Computed values

1. RuPd3Ge2Si2 [P4mm, tetragonal], -0.75% (001) biaxial strain: MACE-MPA-0 (machine-learned potential) strain energy per atom 0.964 meV per atom, mean in-plane normal stress in the tension-positive convention -1.410 GPa
2. Fe3Ni [P2/m, monoclinic], -1% [100] uniaxial strain: MEAM (force field) strain energy per atom 1.097 meV per atom, uniaxial tensile stress (negative in compression) -3.059 GPa
3. In6WO12 [R-3], +0.8% biaxial strain in the (10-10) plane: DFT-r2SCAN strain energy per atom 1.100 meV per atom, mean in-plane normal stress in the tension-positive convention 2.003 GPa
4. K2TeBrCl5 [I4mm], +2.4% uniaxial strain along [100], other dimensions held: PET-OMat-S (machine-learned potential) (remark: doubtful: a control may not isolate what it is meant to, or may not be quite as described) strain energy per atom 1.127 meV per atom, uniaxial tensile stress (negative in compression) 0.321 GPa
5. CaSn2Bi2 [R-3m], -1% biaxial strain in the (10-10) plane: PET-OMAD-S (machine-learned potential) strain energy per atom 1.151 meV per atom, mean in-plane normal stress in the tension-positive convention -0.576 GPa
6. MoNiAg2Al6 [Amm2, orthorhombic], -1% [100] uniaxial strain: EAM (force field) (remark: doubtful: it relaxed to a cell whose proportions differ from the given one's by over 8%) strain energy per atom 0.423 meV per atom, uniaxial tensile stress (negative in compression) -0.798 GPa
7. RhCu7 [Fm-3m], -2% biaxial strain in the (001) plane: GFN1-xTB (tight binding) strain energy per atom 2.136 meV per atom, mean in-plane normal stress in the tension-positive convention -1.698 GPa
8. FeSi [Pm-3m], +1.5% biaxial strain in the (111) plane, other dimensions held: DFT-HSE06 strain energy per atom 8.489 meV per atom, mean in-plane normal stress in the tension-positive convention 8.631 GPa
9. LaTeO [Cmce, orthorhombic], +1% (001) biaxial strain: SevenNet-l3i5 (machine-learned potential) strain energy per atom 1.650 meV per atom, mean in-plane normal stress in the tension-positive convention 1.110 GPa
10. BeCdHgSe3 [P3m1, trigonal], +0.5% (0001) biaxial strain: PET-OMat-S (machine-learned potential) strain energy per atom 0.312 meV per atom, mean in-plane normal stress in the tension-positive convention 0.384 GPa
11. InBr [Cmcm], -1.5% biaxial strain in the (010) plane: AM05 strain energy per atom 1.720 meV per atom, mean in-plane normal stress in the tension-positive convention -0.576 GPa
12. tetragonal CaTiO3 perovskite, -2.25% strain along [001], no Poisson relaxation: PET-OMat-S (machine-learned potential) strain energy per atom 7.050 meV per atom, uniaxial tensile stress (negative in compression) -9.016 GPa
13. Ba2HfTaO6 [P4/mmm, tetragonal], -2% (110) biaxial strain: DFT-r2SCAN (remark: doubtful) strain energy per atom 14.67 meV per atom
14. WC-type TaN, -3.6% (10-10) biaxial strain: HSE03 strain energy per atom 81.53 meV per atom, mean in-plane normal stress in the tension-positive convention -36.09 GPa
15. Pb2ZrTiO6 [Pmm2], +1.5% biaxial strain in the (001) plane, other dimensions held: DFT-PBEsol strain energy per atom 5.269 meV per atom, mean in-plane normal stress in the tension-positive convention 4.426 GPa
16. AgTlO2 [R-3m, rhombohedral], +3.6% (11-20) biaxial strain: SevenNet-l3i5 (machine-learned potential) strain energy per atom 21.85 meV per atom, mean in-plane normal stress in the tension-positive convention 5.605 GPa
17. rock-salt NbC [Fm-3m], +2.25% shear strain between [110] and [001]: DFT-PBEsol strain energy per atom 2.872 meV per atom, tangential stress 3.901 GPa
18. SnTe [Pnma], +0.8% biaxial strain in the (100) plane: r²SCAN+rVV10 strain energy per atom 0.881 meV per atom, mean in-plane normal stress in the tension-positive convention 0.552 GPa
19. CdGa4P4S [R3m, rhombohedral], +0.75% (10-10) biaxial strain: DFT-PBEsol strain energy per atom 1.044 meV per atom, mean in-plane normal stress in the tension-positive convention 1.213 GPa
20. Ru2CoNi2Al3 [R3m, rhombohedral], +3% [1-100] uniaxial strain: PET-OMat-S (machine-learned potential) strain energy per atom 5.826 meV per atom, uniaxial tensile stress (negative in compression) 4.616 GPa
21. BaAg2SnSe3Te [P1, triclinic], -1% (001) biaxial strain: SevenNet-0 (machine-learned potential) strain energy per atom 0.588 meV per atom, mean in-plane normal stress in the tension-positive convention -0.306 GPa
22. In2GaAlSb2As2 [Cm, monoclinic], +1.6% strain along [001], no Poisson relaxation: PET-OMat-S+D3(BJ) (machine-learned potential) strain energy per atom 1.971 meV per atom, uniaxial tensile stress (negative in compression) 1.382 GPa
23. HfNbCGe [P-3m1, trigonal], +1.2% (11-20) biaxial strain: PET-OMat-S (machine-learned potential) strain energy per atom 4.739 meV per atom, mean in-plane normal stress in the tension-positive convention 4.033 GPa
24. Ga4TaNb3O16 [C2, monoclinic], -3.6% [001] uniaxial strain: DFT-r2SCAN strain energy per atom 12.72 meV per atom, uniaxial tensile stress (negative in compression) -10.48 GPa